1. GdRhPt (Imma, no. 74): r2SCAN colour parameter L* 82, a* 0.00, b* 2, CIELAB chroma 2